## trigonal Cu$_{2}$PtC$_{6}$N$_{8}$H$_{6}$ in P$\bar{3}$m1, neutral C-on-Cu antisite (CCu), 69-atom supercell, elemental reference states
HSE06+D3(BJ) results
remark: doubtful: it includes the strain energy of another functional's geometry
defect formation energy: 8.62 eV

## tetragonal Cu$_{2}$La$_{4}$O in I4/mmm, neutral O vacancy (VO), 35-atom supercell, elemental reference states
r2SCAN+D4 results
defect formation energy: 6.91 eV